Computed values

Formula; Symmetry; System; Theory; Remark; Result; measured
CoN₂Si; No. 194; cell parameters taken from CoCN₂; DFT-LDA; -; calculated E_gap 0.00 eV; -
BrHIY; No. 160; -; rVV10; without LO-TO splitting; highest phonon wavenumber at q = 0 (without LO–TO splitting) 981 cm-1; -
BGa₃P₄; No. 115; (001)-plane biaxial strain: +1.5%; r2SCAN meta-GGA; -; "energy difference ΔE with respect to the unstrained lattice 4.490 meV per atom; average in-plane stress (tensile positive) 2.611 GPa"; -
tungsten pentafluoride (WF₅); No. 15; (001)-plane biaxial strain: -1.2%; rVV10; -; min. optical phonon freq. at Γ (imag. as negative) 63.85 cm-1; -
Ta2GaC; R3m; -; DFT (PBEsol); without LO-TO splitting; highest phonon wavenumber at q = 0 (without LO–TO splitting) 678 cm-1; -
ordered Sn₀.₅Ge₀.₅; No. 44; -; PET-OMAD-S (machine-learned potential); -; volume per atom 28.5 A^3/atom; -
ordered Hg₀.₂₅Zn₀.₇₅S₀.₂₅Te₀.₇₅; No. 160; -; Stillinger-Weber (force field); -; "G_Hill 21.99 GPa; VRH-averaged elastic modulus E 59.14 GPa; elastic constant C11 95.93 GPa; elastic constant C12 51.14 GPa; elastic constant C13 45.02 GPa; elastic constant C33 97.53 GPa"; -
hexagonal zinc selenide; -; +1% strain along [11-20], no Poisson relaxation; r2SCAN meta-GGA; -; "min. optical phonon freq. at Γ (imag. as negative) 55.00 cm-1; orientationally averaged electronic relative permittivity ε_r,∞ 6.308; mean long-wavelength refractive index 2.512"; unstrained ZnSe (F-43m): electronic permittivity 5.7, refractive index 2.4 (at 2500 nm)